Computed values

When the etch step (*O)2Si(OH)2 + H2O(g) + H2O(g) → (*O)Si(OH)3 + *OH + H2O(g) (H2O breaking the Si-O back bond, with a second H2O as the proton's relay; once the site has reacted with 1 H2O) on α-cristobalite SiO2(101) with 4.9 NH2 per nm² (1.63 nm² cell) is calculated with HSE06-D3(BJ)//r2SCAN+rVV10 with a CCSD(T) cluster correction (remark: not checked against measurements; the surface is metastable, as it has a lower form), the energy change on co-adsorbing the two unreacted molecules (negative means bound) is -1.02 eV, the energy of the separated products relative to the separated reactants is 0.17 eV and the reaction energy from separated reactants to adsorbed products is -0.51 eV.
We ran HSE06 on In on Hf's site next to S on O's site in monoclinic HfO2 in P21/c (charge 0, spin 1/2, on the O site with 3 Hf at a mean 2.08 Å, about C1 symmetry, nucleus: Hf with 6 O at 2.04 to 2.22 Å and 1 S at 2.84 Å, 2.84 Å from the atom with the most spin) (remark: this charge is never the stable one; the isotropic part lacks core polarization) and found that its isotropic hyperfine coupling constant of ¹⁷⁷Hf is 9.56 MHz and its axial part (A∥ − A$_{iso}$)/2 of the ¹⁷⁷Hf hyperfine tensor is 3.67 MHz.